{"formula": "Si(100)-(2×1), with one H on each dimer atom", "case": "etch step (*Si)2(*SiH)SiH + HCl(g) → (*Si)2SiHCl + *SiH2 (HCl breaking the Si-Si dimer bond; doped with P; P in place of a subsurface Si, two bonds from the site), 1.18 nm² cell", "xc": "transition-state theory on RPBE//r2SCAN+rVV10", "remark": "r2SCAN+rVV10 missed its lab check on barriers; a state is metallic, and so sensitive to the k-mesh; for very heavy doping, and the dopant's effect is uncertain by about 0.1 eV", "log₁₀ of the barrier-crossing rate (s⁻¹ per free site) from the gas phase at 25 °C and 1 Torr": -18.6, "log₁₀ of the barrier-crossing rate (s⁻¹ per free site) from the gas phase at 250 °C and 1 Torr": -8.9, "log₁₀ of the barrier-crossing rate (s⁻¹ per free site) from the gas phase at 600 °C and 1 Torr": -3.6}
{"formula": "amorphous-phase InGaZnO4", "case": "Zn atom (bonded to 4 O; 3.60 Å from the defect) at an O vacancy holding one H (charge -1; as H on metal; the missing O was bonded to 1 In, 1 Ga and 1 Zn; nearest metals Ga at 1.8 Å, Zn at 2.1 Å, In at 2.6 Å, Zn at 2.7 Å and Zn at 3.3 Å)", "xc": "r2SCAN", "remark": "not checked against measurements; a learned potential made the glass; it may ionize in a larger cell; metals trap two of the electrons, and in HSE06 such forms are almost never as stable as charge +1; includes a lasting rearrangement of the glass; without the cell's charged background, about 0.2 eV higher per unit of positive charge; with the core hole its sign may differ", "initial-state ΔBE(Zn 1s) vs. the Zn mean in the defect-free film [eV]": 0.37, "initial-state chemical shift of the Zn 1s XPS binding energy from the same atom's defect-free value [eV]": 0.16}
{"formula": "aqueous-phase scission of the Si-C linkage by OH⁻ in the SiF3-CH3 cluster representing an organosilicate low-κ dielectric", "case": "1 further explicit water, etchant at 1 mol/L, associative path", "xc": "LC-ωPBE-D3(BJ)/SMD//B3LYP-D4", "remark": "this method missed its lab check; with so few waters the separated reactants lie too high, so the etchant seems too reactive", "maximum Gibbs energy rise from the reactants or any minimum to a later transition state at 25 °C [kJ/mol]": 144.9, "log10 of the per-bond transition state theory rate in s⁻¹ at 25 °C in 1 M etchant": -12.6}
{"formula": "(100) HfF4", "case": "reaction HfCl3* + F* → Hf vacancy + HfFCl3(g) at a top Hf atom (originally bonded to 6 F), 1.52 nm² supercell", "xc": "HSE06-D3(BJ)//r2SCAN+rVV10", "remark": "not checked against measurements; a state may be metastable", "desorption energy of the etching product [eV]": 2.70}
{"formula": "atomic H on H-precovered Rh(111) (5.1 H/nm²)", "case": "supercell area of 1.57 nm²", "xc": "rev-vdW-DF2", "remark": "this method missed its lab check on clean surfaces; the clean surface's cell may differ in width", "ΔE_ads relative to the clean surface (positive = weaker adsorption) [eV]": 0.02}
{"formula": "Cl at the Ir/SiO2 coincidence phase boundary, (111) plane of Ir against the O-terminated (0001) plane of α-quartz SiO2", "case": "solute at the most stable interstitial site, one per 0.83 nm², 13:4 coincidence cell, 13.9° rotation, SiO2 strained by -0.4% and -0.4%", "xc": "r2SCAN", "remark": "not checked against measurements; an idealized interface, with no sites tried inside the SiO2; the partner has distorted", "impurity segregation energy with respect to the substitutional position in bulk Ir (negative = attractive) [eV]": -4.01}
{"formula": "wurtzite Ga0.75Sc0.25N with Lu on 16.7% of the cation sites", "case": "stress-free, one quasi-random Ga28Sc12Lu8N48 cell", "xc": "PBEsol", "remark": "not checked against measurements", "lattice constant a [Å]": 3.369, "lattice parameter c [Å]": 5.183}
{"formula": "wurtzite GaN doped with 4.17% B on the cation sites", "case": "(0001) film with ε_xx = ε_yy = -3% in the film plane, one Ga46B2N48 SQS supercell, all dipoles reversed together via the layered hexagonal structure", "xc": "LDA", "half of the polarisation reversal 2P_s along the c-axis [μC/cm²]": 152.4}
{"formula": "gas-phase reaction CHCCHCO → CHCCH + CO", "xc": "ωB97M-V//PBE0-D3(BJ)", "remark": "not checked against measurements", "ΔH_r(T = 298 K) [kJ/mol]": 224.6}
{"formula": "lithium- and gallium-codoped wurtzite ZnO, with 25% and 25% of cation sites occupied, respectively", "case": "zero stress, single Zn24Li12Ga12O48 SQS, monodomain state", "xc": "r2SCAN", "remark": "the same calculation in r2SCAN+rVV10 missed its lab check", "piezoelectric coefficient d33 [pm/V]": 11.9, "piezoelectric coefficient d31 [pm/V]": -5.6, "piezoelectric coefficient d15 [pm/V]": -12.1, "d33,f with in-plane substrate clamping, along c [pm/V]": 7.02}
{"formula": "elementary step CH3CH(CH3)OH* → CH3CH(CH2)OH* + H* on F-covered Ir(111) with 11.6 preadsorbed F atoms per nm²", "case": "supercell area of 1.03 nm²", "xc": "harmonic transition-state theory on rev-vdW-DF2", "remark": "this method missed its lab check on clean surfaces' barriers; any barrier to entering the layer is left out; may be too fast, as any rise to the separated fragments isn't counted", "log10 of the reactive uptake coefficient at 300 °C, excluding site blocking by the layer": 0.0}
{"formula": "NbAl3 intermetallic", "sg": "I4/mmm", "case": "(2 1 3) surface plane, outer planes as cut: Al/Al/Nb/Al at depths of 0.0/0.4/0.7/1.1 Å, axes: 3.8 × 3.8 × 8.6 Å", "xc": "RPBE//rev-vdW-DF2", "remark": "not checked against measurements", "surface energy per unit area (at mid-range chemical potentials) [J m-2]": 1.7}